First-principles data

ZrTi2N3(010) slab (space group Immm, #71), 8.7 Å thin film by PBEsol => workfunction 2.65 eV
beta-Si3N4 (space group P63/m, #176) by PBEsol => a-axis length 7.627 Å, unit-cell edge length c 2.911 Å [experimental value: a = 7.608, c = 2.91 Å (β)]
Sn2Pb2P2BrCl (space group P2/m, #10) by PBEsol (remark: doubtful) => Hill shear modulus 22.53 GPa, Young's modulus (Voigt–Reuss–Hill average) 58.26 GPa, Poisson's ratio (Hill) 0.293, polycrystalline P-wave velocity 3.454 km/s, transverse acoustic velocity v_T in polycrystalline form 1.869 km/s, Debye temperature Θ_D from the average sound velocity 207.8 K
A15 Nb3Al (space group Pm-3n, #223) by r²SCAN+rVV10 => electronic DOS in a window of about ±0.4 eV centered on the Fermi energy 1.227 states/eV per atom
Pb2SSe (space group P4/nmm), neutral S vacancy, 32-atom cell, from the pure elements by LDA (remark: doubtful: it includes the strain energy of another functional's geometry) => defect formation enthalpy ΔH_f 2.67 eV
Sb2SeTe2 (space group R3m, #160), two-dimensional (2D) nanosheet, 1 monolayer by r²SCAN+D3(BJ) => electron effective mass m* 0.12 m₀
Al2NP(11-20) slab (space group P3m1, #156), 7.0 Å thin film by PBE => specific surface energy 0.35 J/m2
Cu2Ga2SeS3 (space group I4/mmm, #139) by PBEsol => calculated density 5.688 g/cm3, mean NN distance 2.464 Å, a-axis length 5.097 Å, unit-cell edge length c 9.926 Å, average nearest-neighbor distance around Se (CN = 6) 2.549 Å, average nearest-neighbor distance around S (CN = 6) 2.519 Å
SrPt2 (space group Fd-3m) by PBE => a-axis length 7.879 Å [experimental value: a = 7.777 Å (C15 Cu2Mg type)]
SnSi2N4 (space group P21/m, #11), Sb replacing Si (site 2 of 2), 1/8 substitution by PBEsol+D3(BJ) => calculated largest gap near E_F 1.207 eV, calculated occupied-unoccupied gap 0.000 eV
In2GaAl2P5(11-20) slab (space group R3m, #160), 4.0 Å thin film by revPBE+D3(BJ) (remark: doubtful: it includes the strain energy of another functional's geometry) => specific surface energy 0.88 J/m2
Ga8Se5S3 (space group P3m1, #156), neutral missing S atom (site 1 of 3), 48-atom simulation cell by PBE0@PBE (remark: doubtful: the step to a band edge, which was taken from another method's bands, may not hold here) => calculated largest gap near E_F 1.826 eV, calculated occupied-unoccupied gap 1.826 eV
LiCuAgTeS3I (space group P1, #1) by PBE => formation enthalpy -0.34 eV per atom
Ta2WMo (space group Immm, #71) by WC => electronic DOS in a window of about ±0.2 eV centered on the Fermi energy 0.689 states/eV per atom, average v_F 6.045 10⁵ m/s
monoclinic InSe, two-dimensional (2D) nanosheet, 1 monolayer by LAK => ionization potential 5.67 eV
NbP (space group I41md, #109) by TPSS (remark: doubtful: it includes the strain energy of another functional's geometry) => formation enthalpy -1.03 eV per atom
1T-VTe2, two-dimensional (2D) nanosheet, layer count 2 by optB86b-vdW => electronic DOS in a window of about ±0.2 eV centered on the Fermi energy 0.764 states/eV per atom, spin polarization near the Fermi level -8.45 %, maximum spin magnetic moment on a single atom 0.456 μ_B
C54 TiGe2(001) slab, 8.7 Å thin film by optB88-vdW => workfunction 4.11 eV
TiZrGeSi3 (space group C222) by PBE => calculated E_gap 0.00 eV
Cr2AsSb (space group Pmn21, #31) by PET-OMat-S (machine-learned potential) => Hill shear modulus 45.79 GPa, Young's modulus (Voigt–Reuss–Hill average) 108.7 GPa, Poisson's ratio (Hill) 0.186, polycrystalline P-wave velocity 4.181 km/s, transverse acoustic velocity v_T in polycrystalline form 2.596 km/s, Debye temperature Θ_D from the average sound velocity 322.9 K
chalcopyrite CuAlSe2(110) slab, 4.0 Å thin film by PBE => specific surface energy 0.28 J/m2
polar orthorhombic HfO2(100) slab (space group Pca21, #29), 7.8 Å thin film by HSE06@PBE => calculated E_gap 5.94 eV [experimental value: bulk HfO2 (amorphous): band gap 5.7 eV (electron energy loss spectroscopy)]
In4Te2SeS (space group Cm, #8), two-dimensional (2D) nanosheet, 1 monolayer by HSE06@PBE => calculated E_gap 1.62 eV
YNbSe4 (space group P2/m, #10), Ti replacing Nb, 1/4 substitution by rev-vdW-DF2 => energy of substitution -0.68 eV
ZrTiTe4 (space group P2/m, #10), two-dimensional (2D) nanosheet, 1 monolayer by PBE+D3(BJ) => mean NN distance 2.802 Å, distance between the outermost atomic planes 3.640 Å, a-axis length 3.782 Å, b-axis lattice constant 6.602 Å
GeSnO4 (space group Cmmm), (100) surface, 13.1 Å film by revTPSS => conduction band minimum below the vacuum level 7.24 eV
SrHfCu2Sb4 (space group P4mm), neutral Sb vacancy (site 2 of 3), 32-atom cell, from the pure elements by PBE => defect formation enthalpy ΔH_f 0.69 eV
2H epsilon-GaSe, two-dimensional (2D) nanosheet, 1 monolayer by PET-OMAD-S+D3(BJ) (machine-learned potential) => formation enthalpy -0.43 eV per atom
rock-salt TiN (space group Fm-3m, #225) by PBEsol => electronic DOS in a window of about ±0.4 eV centered on the Fermi energy 0.397 states/eV per atom
Si2CGe (space group P-4m2, #115), As replacing Ge, 1/8 substitution by AM05 => electronic DOS in a window of about ±0.4 eV centered on the Fermi energy 0.145 states/eV per atom
CsCl-type CsI by PBE => total (electronic + ionic) dielectric constant 9.4 [experimental value: static permittivity 6.59]
gamma-SnF2 (space group P41212), Sb substituting for Sn, 1 in 8 by revPBE (remark: doubtful: it includes the strain energy of another functional's geometry) => energy of substitution 2.31 eV